DFT results

Q: What does PBEsol give for a (11-20)-oriented surface of CsIF6 [#148] (12.2 Å film)?
A: The γ_surf is 0.0 J/m2.

Q: What does SCAN+rVV10 give for SrMg2O3 [Immm] (remark: doubtful: it includes the strain energy of another functional's geometry)?
A: The enthalpy of formation is -3.0 eV per atom.

Task: estimate the rev-vdW-DF2 result for Cu2Sb2SeSTe2 [#10].
Answer: enthalpy of formation -0.1 eV per atom

Task: estimate the HISS result for a film with its surfaces parallel to the (101) planes of Ag6Al (about 9 Å thick ({771} on the underlying cubic axes), with Zn for the outermost Ag).
Answer: calculated Eg 0.0 eV

Task: estimate the PBEsol result for a (100)-oriented surface of Ni2HfGe2 [#129] (7.5 Å film).
Answer: density of states N(E) averaged over approximately EF ± 0.2 eV 0.621 states/eV per atom

Q: What does r2SCAN give for Si_P (site 2 of 2) in InGa2PAs2 [#156] (1 in 8)?
A: The substitution energy is 1.5 eV.

Task: estimate the rev-vdW-DF2 result for a (11-20)-oriented surface of InAl3P2As2 [#160] (4.0 Å film).
Answer: ionization energy 5.7 eV

Task: estimate the r2SCAN result for a (11-20)-oriented surface of CsLi2BiBr6 [#148] (10.4 Å film).
Answer: ionization energy 6.9 eV